HSE06 run on ferroelectric orthorhombic hafnium oxide, Sc–N defect pair (Sc_{Hf}–N_{O}), charge +1, spin 1/2, on the O site with 3 Hf at a mean 2.10 Å, about C1 symmetry, nucleus: O with 1 N at 1.39 Å, 2 Hf at 2.20 to 2.41 Å and 1 Sc at 2.27 Å, 1.39 Å from the atom with the most spin (remark: the electron may be partly the host's own) finished: isotropic ¹⁷O hyperfine constant A_iso = -11.6 MHz, anisotropic part b of the ¹⁷O hyperfine interaction (A∥ = a_iso + 2b) = -22.4 MHz, quadrupolar coupling constant χ of oxygen-17 = -11.3 MHz, EFG asymmetry parameter η = 0.49, Voronoi atomic spin population ρ = 0.121 electrons, PAW-sphere s spin population of the atom = 0.002 electrons
PBEsol on HSE06 geometries run on sapphire (alumina), Y–Y defect pair (Y_{Al}–Y_{Al}), charge -1, spin 1/2, about C1 symmetry, nucleus: O with 3 Al at 1.81 to 2.04 Å and 1 Y at 2.26 Å, 3.09 Å from the atom with the most spin finished: isotropic ¹⁷O hyperfine constant A_iso = -58.7 MHz, anisotropic part b of the ¹⁷O hyperfine interaction (A∥ = a_iso + 2b) = -2.70 MHz, quadrupolar coupling constant χ of oxygen-17 = 3.49 MHz, Voronoi atomic spin population ρ = 0.050 electrons
HSE06 run on HfZrO4 [Pc], N on O's site next to Ta on Hf's site, polar orthorhombic phase, Hf and Zr in alternate (001) planes, charge +1, spin 1/2, on the O site with 2 Hf and 1 Zr at a mean 2.11 Å, about C1 symmetry, nucleus: O with 2 Hf at 2.03 to 2.16 Å and 1 Zr at 2.15 Å, 2.68 Å from the atom with the most spin (remark: this charge is never the stable one) finished: isotropic ¹⁷O hyperfine constant A_iso = -12.3 MHz, anisotropic part b of the ¹⁷O hyperfine interaction (A∥ = a_iso + 2b) = -6.55 MHz, quadrupolar coupling constant χ of oxygen-17 = 1.79 MHz, EFG asymmetry parameter η = 0.37, Voronoi atomic spin population ρ = 0.037 electrons, PAW-sphere s spin population of the atom = 0.002 electrons